Calculated properties

cell of 16 BaO formula units in the NaCl structure with 2 Mg substituting for Ba, one quasi-random cell, stress-free, space group Cm, pseudocubic axes a ≤ b ≤ c by r2SCAN+rVV10 (remark: not checked against measurements; includes local shifts around the defects) => average Ba polar off-centering along a 0.084 angstrom, mean polar off-centring of barium along the b axis 0.084 angstrom, avg. Ba polar shift ∥ c 0.117 angstrom, ionic polarisation (point-charge model, formal valences) 21.3 μC/cm2
Ti [P63/mmc], (11-29) surface plane, unreconstructed, vicinal to (0001) by RPBE on rescaled PBEsol geometries (remark: not checked against measurements) => work function φ 3.53 eV [experimental value: Ti (hcp, P63/mmc): work function 4.33 eV]
α-cristobalite SiO2(101) with a single-silanol density of 4.9 nm⁻², reaction O-SiHCl(OH)* + H2O → O-SiH(OH)2* + HCl (co-reactant's ligand exchange; following O-H* + SiHCl3 → O-SiHCl2* + HCl and then O-SiHCl2* + H2O → O-SiHCl(OH)* + HCl; the grafted Si is bonded to one O of the surface), 1.63 nm² cell by transition-state theory on r2SCAN+rVV10 (remark: this method missed its lab check on barriers; a higher saddle may lie on the way) => log10 of the first-order rate constant in s⁻¹ for barrier crossing from the adsorbed state at 300 °C 2.6, log10 of the first-order rate constant in s⁻¹ for barrier crossing from the adsorbed state at 400 °C 4.0
bare Cu(111) surface, reaction Ti(NMe2)3* → Ti(NMe2)2* + NMe2* (further dissociation; following Ti(NMe2)4 → Ti(NMe2)3* + NMe2*; the grafted Ti is bonded to three Cu of the surface), 0.88 nm² cell by r2SCAN+rVV10 (remark: not checked against measurements) => E_rxn 1.41 eV
Aurivillius-phase SrBi2Ta2O9 [Cmc21], Ga on Sr's site, with the pure elements as reservoirs by HSE06 (remark: not checked against measurements) => defect formation energy E^f for a mid-gap Fermi level 4.24 eV, energetically most favorable charge state, Fermi level halfway between VBM and CBM 1 e, E_form at the VBM (q = +1) 2.36 eV, E_form at the VBM (q = -1) 8.46 eV
hexagonal BN, B antisite on the N site next to an O atom occupying a N lattice site (BN–ON), at the measured lattice, charge 0, spin 1/2, about C1 symmetry, nucleus: B with 3 B at 1.55 to 1.58 Å, part of the defect and with the most spin by r2SCAN on HSE06 geometries (remark: in a test radical the isotropic part was over 25% off the all-electron value) => ¹¹B Fermi contact term A_iso 47.7 MHz, dipolar hyperfine coupling T of ¹¹B (A∥ = a_iso + 2T) 25.2 MHz
wurtzite GaN [P63mc], Ca on Ga's site next to Mg on Ga's site, charge 0, spin 1, about C1 symmetry, nucleus: Ga with 4 N at 1.93 to 1.94 Å, 1.93 Å from the atom with the most spin by DD-PBE0 on HSE06 geometries => C_Q(⁶⁹Ga) 12.4 MHz, Voronoi spin population of the atom -0.006 electrons
rearranged form of bare C54-TiSi2(001), after adsorbing 11.5 O per nm², removal of one surface atom as SiO(g), 1.57 nm² cell by RPBE//r2SCAN+rVV10 (remark: not checked against measurements; a rebuilt layer, which a real surface needn't reach; an upper bound; r2SCAN+rVV10's magnetism here may be an artefact) => energy cost of removal at the easiest site found, with any ligands abstracted from the surface 3.33 eV
β-Ga2O3 [C2/m], Li on Ga's site next to Si on Ga's site, charge -1, on the Ga site with 4 O at 1.84 to 1.87 Å and the Ga site with 6 O at 1.94 to 2.07 Å, atom: Li with 6 O at 2.00 to 2.25 Å, part of the defect by r2SCAN ΔSCF (remark: such values missed their lab check, which had only other elements) => Li 1s core-level shift with respect to Li_Ga in the -2 charge state 0.54 eV, initial-state Li 1s binding-energy shift with respect to the Li_Ga defect with charge -2 0.50 eV, final-state screening term in ΔE_B(Li 1s) relative to Li_Ga(q = -2) 0.04 eV
IrSi [Pnma], Pd atom occupying an Ir lattice site (PdIr) by PBEsol on r2SCAN geometries (remark: not checked against measurements) => dissolution energy of Pd with elemental bulk Pd and Ir as reference states -0.17 eV
amorphous Ga-Zn oxide (Ga:Zn = 2:1), Ga atom (bonded to 4 O and 1 H; to 4 O without the defect; 1.75 Å from the defect) at an O vacancy with one H 3.6 Å away (charge -1; as H on metal; the missing O was bonded to 2 Ga and 1 Zn; the metals nearest to the vacant site are Ga at 1.5 Å, Ga at 1.6 Å, Zn at 2.1 Å, Ga at 3.2 Å and Ga at 3.2 Å) by r2SCAN (remark: such values missed their lab check; a learned potential made the glass; metals trap two of the electrons; includes a lasting rearrangement of the glass) => nuclear quadrupole coupling constant C_Q of ⁷¹Ga -18.7 MHz, quadrupolar asymmetry 0.26
CH3CH2CH3* → CH3CH2CH2* + H* on Co/Si-terminated CoSi2(110) by RPBE//rev-vdW-DF2 (remark: the reactant is unbound in this method, so this means little) => E_a from the adsorbed reactant 1.19 eV
gaseous Rh(allyl), name: (allyl)rhodium by binary-encounter-Bethe (BEB) theory on G0W0 levels//ωB97X-D3(BJ) (remark: not checked against measurements) => electron-impact total ionization cross section (TICS) at 50 eV 17.0 Å², electron-impact total ionization cross section (TICS) at 70 eV 17.5 Å², electron-impact total ionization cross section (TICS) at 100 eV 16.9 Å², electron-impact total ionization cross section (TICS) at 200 eV 13.3 Å², electron-impact total ionization cross section (TICS) at 500 eV 7.84 Å², electron-impact total ionization cross section (TICS) at 1000 eV 4.75 Å²
bare RuAl(110), ordered monolayer of the alkyne C10H18 (R-C≡CH → RCC* + ½ H2, R = octyl) by BEEF-vdW on rev-vdW-DF2 geometries (remark: this kind of calculation missed its lab check; r2SCAN+rVV10's magnetism here may be an artefact) => surface coverage that minimizes the energy per molecule (out of 3.19, 3.99 and 5.32) 3.99 molecules/nm²
bare Al(111), Pt atom (in C3H9Pt; bonded to 3 C, and to 4 Al of the surface) of reacted Pt(MeCp)Me3 (split into C3H9Pt (on Al) and C6H7 (on Al)), coverage 0.91 per nm² by PBEsol ΔSCF on r2SCAN+rVV10 geometries (remark: not checked against measurements; other products may be lower; less sure for a transition metal in a compound) => core-level Pt 4f7/2 binding-energy shift (relative to Pt bonded to 8 C in gaseous Pt(MeCp)Me3, after adding the adsorbate-free surface's work function) -2.00 eV
reaction Ru(CH2CHCHCH2)(PhEt)* → Ru(CH2CHCHCH)(PhEt)* + H* on Ru(0001) precovered with 5.0 O per nm², 1.59 nm² cell, PhEt: ethylbenzene by rev-vdW-DF2 (remark: this method missed its lab check on clean surfaces' barriers; a pose with a barely broken bond is lower; an adsorbed state may be short-lived) => E_a from the adsorbed reactant 0.59 eV